formula, space group, case, method, remark, E_a for diffusion at constant c_v [eV]
Pd2Si (palladium silicide), P-62m, "tungsten diffusion via vacancies, replacing palladium, with a palladium-site vacancy as its partner", optB86b-vdW on r2SCAN geometries, the same calculation in r2SCAN missed its lab check, 1.32
TaC (tantalum monocarbide), Fm-3m, "cadmium diffusion via vacancies, replacing tantalum, with a tantalum-site vacancy as its partner", RPBE on r2SCAN geometries, the same calculation in r2SCAN missed its lab check; an upper bound, 5.02
ZrC (zirconium monocarbide), Fm-3m, "cobalt diffusion via vacancies, replacing carbon, with a carbon-site vacancy as its partner", r²SCAN, this method missed its lab check, 2.16
TiN (titanium mononitride), Fm-3m, "iridium diffusion via vacancies, replacing titanium, with a titanium-site vacancy as its partner", r²SCAN, this method missed its lab check, 3.42
TiSi2 (titanium disilicide), Fddd, "potassium diffusion via vacancies, Si-site substitutional–vacancy pair, vacancy also on the Si site, a shortest and c longest axis", optB86b-vdW on r2SCAN geometries, the same calculation in r2SCAN missed its lab check, 0.25
Ru2Al3, I4/mmm, "Pt migration by the vacancy mechanism, on Ru's site, paired with a vacancy of Ru", PBEsol on r2SCAN geometries, the same calculation in r2SCAN missed its lab check; an upper bound, 3.20
IrAl, Pm-3m, "Hf migration by the vacancy mechanism, starting from Hf on Ir's site and a vacancy of Ir, whose lowest pair has Hf moved to Al's site", PBEsol on r2SCAN geometries, the same calculation in r2SCAN missed its lab check; may not be converged with the cell's size; an upper bound, 3.85
CoSi2 (cobalt disilicide), Fm-3m, "zinc diffusion via vacancies, replacing silicon, with a silicon-site vacancy as its partner", optB86b-vdW on r2SCAN geometries, the same calculation in r2SCAN missed its lab check; a structure wasn't relaxed in its final electronic state; an upper bound, 1.25
TaSi2 (tantalum disilicide), P6_222, "calcium diffusion via vacancies, replacing silicon, with a silicon-site vacancy as its partner", r²SCAN, this method missed its lab check, 0.61
WSi2 (tungsten disilicide), I4/mmm, "niobium diffusion via vacancies, replacing tungsten, with a tungsten-site vacancy as its partner", RPBE on r2SCAN geometries, the same calculation in r2SCAN missed its lab check; may not be converged with the cell's size; a structure wasn't relaxed in its final electronic state; an upper bound, 6.50
NbAl3 (niobium trialuminide), I4/mmm, "vanadium diffusion via vacancies, replacing aluminum, with an aluminum-site vacancy as its partner", optB86b-vdW on r2SCAN geometries, the same calculation in r2SCAN missed its lab check; an upper bound, 0.84
NiSi2, Fm-3m, "Fe migration by the vacancy mechanism, on Ni's site, paired with a vacancy of Ni", r²SCAN, this method missed its lab check, 4.45